Calculated properties

formula & system & functional & remark & result \\
\hline
amorphous SiO2 surface bearing 4.1 OH groups per nm² & reaction [C2H3O2]* + Ru(dmpd)2 → dmpd* + [C2H3O2]Ru(dmpd) (Ru(dmpd)2 = bis(2,4-dimethylpentadienyl)ruthenium) at a full inhibitor layer of acetic acid (bound by AcOH + OH* → C2H3O2* + H2O; 3.4 per nm²), lateral cell area: 1.45 nm² & rev-vdW-DF2//r2SCAN+rVV10 & not checked against measurements; one patch of a glass that a learned potential made; the by-product is still bonded; the slab has a lower form & ΔE (separated reactants → intermediate with by-product still attached) 0.19 eV \\
hydroxylated monoclinic ZrO2(-111), with 4.5 bridging OH per nm² & surface Zr atom (bonded to 6 O, and to O of the adsorbate; 1.7 Å below the adsorbate-free surface's top heavy atom) beside intact adsorbed iPrOH, coverage 0.75 per nm² & r2SCAN+rVV10 & a bond of the surface opens & shortest Zr–O bond 2.07 Å; longest Zr–O bond 2.24 Å; Zr–O(ads) bond length 2.24 Å \\
otherwise H-covered Si(110) & reaction Si2H5* + H* → SiH2* + SiH4(g) (elimination from an adsorbed fragment; the group's SiH3 leaves with the other site's H, and its Si atom bonds to that site) at two bonded surface atoms (Si-Si2H5 and Si-H), 1.25 nm² cell & transition-state theory on r2SCAN+rVV10 & not checked against measurements; a lower path may exist & barrier-crossing rate constant at 400 °C expressed as log10(k/s⁻¹) -8.2; barrier-crossing rate constant at 600 °C expressed as log10(k/s⁻¹) -3.3; barrier-crossing rate constant at 800 °C expressed as log10(k/s⁻¹) -0.2; barrier-crossing rate constant at 1000 °C expressed as log10(k/s⁻¹) 1.9 \\
180° domain wall on (010) in ferroelectric orthorhombic Pca2_1 Hf0.5Zr0.5O2 with N substituted for O at the wall & for a defect in the -1 charge state on the 4-fold oxygen site at (0.25, 0.25, 0.25) of the nonpolar parent cell, one per 53 Å² of wall, cation layers alternating along c, tetragonal distortion inverted, polar layers in registry, Pbca-like wall advancing as O moves through the cation plane & r2SCAN on r2SCAN+rVV10 geometries & not checked against measurements; uncorrected for its images' field, which can attract the wall & energy barrier for the domain wall to step through the defect in the easier direction 0.793 eV; domain-wall step barrier through the defect, harder direction 0.796 eV; overall energy barrier for the domain wall to pass the defect, easier direction 0.864 eV; overall energy barrier for the domain wall to pass the defect, harder direction 0.875 eV \\
aqueous cleavage of the Si-As bond of SiH2(OH)-AsH2 (a cluster model of arsenic-doped silicon) by F⁻ & associative pathway, 3 additional explicit waters, etchant concentration 1 mol/L & PBE0-D3(BJ)/SMD//B3LYP-D4 & this method missed its lab check & free energy of the product complex with respect to the isolated reactants at 25 °C -29.0 kJ/mol \\
vacuum-separated HfO2 (010) slab containing 12 cation planes and constructed from the non-centrosymmetric orthorhombic structure (space group Pca2_1) & polar axis along c, clean surfaces & r2SCAN+rVV10 & not checked against measurements & mean d(M–O_2c) at the surface 1.98 Å; average Bader charge of surface O_2c -1.23 e; mean d(M–O_4c) at the surface 2.21 Å; average Bader charge of surface O_4c -1.36 e \\
gaseous SiCl3(O2CH) & name: trichloro(formato)silane & ωB97M-V//ωB97X-D3(BJ) & - & E(cation//cation) − E(cation//neutral) -0.83 eV \\
elementary step Rh(acac)2* + O* → Rh(CH3C(O)CHC(CH2)O)(acac)* + OH* over Rh(211) & acac: acetylacetonate & r2SCAN+rVV10//rev-vdW-DF2 & this method puts whole depositions too far uphill; the slab's lower magnetic state isn't used & reaction energy at infinite separation of the adsorbed species -0.65 eV \\